Computed values

* second intermediate formed during Si–N scission of the Si3N4 model cluster Si(NH₂)₃-NH₂ by OH⁻ in water, 1 further explicit water, etchant at 1 mol/L, associative path; at this point: adduct: B3LYP-D4/C-PCM internuclear distance of the scissile Si–N bond to the leaving group 1.754 Å, Si-O bond length (entering group) 1.766 Å, angle of the new bond relative to the bond to the leaving group 91 °
* transition state 2 for aqueous-phase rupture of the Si–N bond by H₂O with NH₃ assistance in a Si(OH)₃-NHSi(OH)₃ cluster representing silicon nitride, 3 further explicit waters, etchant at 1 mol/L, associative path; at this point: H transfer: B3LYP-D4/C-PCM internuclear distance of the scissile Si–N bond to the leaving group 1.905 Å, imaginary frequency magnitude 1044 cm⁻¹